BaTeO3 (barium tellurite) in P21/m
functional: HSE06
energy released on CO2 uptake: 1.54 eV per molecule